Calculated properties

NiAs-type PtSn [P6_3/mmc], (10-10) face, film thickness 7.1 Å
functional: DFT-PBEsol
DOS near EF (about ±0.2 eV): 0.506 states/eV per atom